Computed values

A 2D sheet of HfBiTe was studied in rev-vdW-DF2, where its DOS within ~0.2 eV of EF equals 0.484 states/eV per atom.
A sheet of NiTe (two layers, parallel, Te over a deeper Te) was studied in vdW-DF2, where its DOS within ~0.2 eV of EF equals 0.993 states/eV per atom and its interlayer binding energy of the bilayer equals 0.388 J m-2.
A 2D sheet of Ni3GeTe2 (bilayer, parallel stacking, Te over Ge) was studied in r2SCAN+rVV10, where its DOS within ~0.2 eV of EF equals 0.530 states/eV per atom and its interlayer binding energy of the bilayer equals 0.459 J m-2.
A sheet of InSb2Te4 was studied in r2SCAN+D3(BJ) (remark: doubtful), where its DOS within ~0.2 eV of EF equals 0.495 states/eV per atom.